Simulation summary

crystal  space group  functional  remark  formation enthalpy [eV per atom]
Al3Ta3N8  Pm  PBE  doubtful: it includes the strain energy of another functional's geometry  -1.00
Ti5NiGe3Si3  Imm2  PBEsol  -  -0.45
B20 RuGe  P213  PBEsol  -  -0.31
Au4NBr  I-4m2  PBEsol  -  0.56